Computed values

When orthorhombic HfN₅V₄ (No. 71) is calculated with LDA (remark: doubtful: it includes the strain energy of another functional's geometry), the ΔHf is -1.51 eV atom⁻¹.